DFT results

v2-sregTM predicts that YScAl2N4 [I-4m2] has a calculated minimum direct energy gap of 1.134 eV.
LDA gives triclinic C4H5BrClN3 [P-1, No. 2] (under 1.5 GPa) a calculated minimum direct energy gap of 2.114 eV.
DD-r2SCANH gives orthorhombic BrCN [Pmmn, No. 59] (+1.6% biaxial strain in (010), no Poisson relaxation) a calculated minimum direct energy gap of 8.815 eV.
DD-PBE0 predicts that monoclinic As3Ga2K2 [P21/c, No. 14] (under uniaxial strain of +0.75% in the [100] direction) has a calculated minimum direct energy gap of 1.669 eV.
evGW0@r2SCAN predicts that tetragonal PbSe8SrW2 [I-4, No. 82] has a calculated minimum direct energy gap of 1.634 eV.
HSE06+D3 gives monoclinic SbScSe3 [P21/m, No. 11] (+0.8% equibiaxial strain in (001)) a calculated minimum direct energy gap of 1.527 eV, a hole effective mass (harmonic mean over directions) of 0.626 m₀, a strain-induced change in total energy of 0.928 meV atom⁻¹ and an average in-plane stress (σ_xx + σ_yy)/2 (tensile > 0) of 0.730 GPa.
r2SCAN+D3(BJ) predicts that triclinic F2O3Te2 [P-1, No. 2] has a calculated minimum direct energy gap of 3.957 eV.
DD-RSH-CAM predicts that trigonal NiPt2Si3Zr3 [P3m1, No. 156] (with the lattice vectors of Ti3Pt2NiSi3) has a calculated minimum direct energy gap of 1.554 eV.
HSE06 gives monoclinic Al2GaN4Y [C2/m, No. 12] a calculated minimum direct energy gap of 3.122 eV.
TASK gives Rb2LiAsF6 [Fm-3m] (-3.6% uniaxial strain along [001], other dimensions held) a calculated minimum direct energy gap of 6.133 eV.
HISS gives orthorhombic AsC2Cl4N3 [Cmcm, No. 63] a calculated minimum direct energy gap of 4.822 eV.
evGW0@r2SCAN gives cubic BiLi3O4 [I-43m, No. 217] (with the lattice vectors of Li3NbO4) a calculated minimum direct energy gap of 4.178 eV.
PBEsol+D3 predicts that Ag2Cu2AlInGa2Se4Te4 [C2] has a calculated minimum direct energy gap of 0.308 eV.
HSE06+D3(BJ) predicts that monoclinic C20H8S2 [P21/c, No. 14] has a calculated minimum direct energy gap of 2.565 eV.
mTASK predicts that monoclinic Hg2MgS3 [Cc, No. 9] ([010] axis strained by +2.4%, remaining dimensions unchanged) has a calculated minimum direct energy gap of 1.883 eV.
HSE06 predicts that Mg2SnS4 [I-42m] (+2.4% biaxial strain in the (100) plane) has a calculated minimum direct energy gap of 3.625 eV, a strain-induced change in total energy of 3.377 meV atom⁻¹ and an average in-plane stress (σ_xx + σ_yy)/2 (tensile > 0) of 0.891 GPa. Experiment gives unstrained Mg2SnS4 (orthorhombic, Pnma) a band gap of 2.05 eV (approximate).